DFT results

r2SCAN+rVV10 run on substrate-free film of 6 cation layers cut parallel to (0001) from a wurtzite-type GaN crystal (P63mc), 2×2 in-plane supercell, A = 35 Å², 4 NH2⁻ added to the positive termination and an equal number of H⁺ to the negative one (remark: not checked against measurements; unsure, as the film's gap is nearly or fully closed in r2SCAN+rVV10; rough) finished: energy of a triplet state above the singlet = 1.1 eV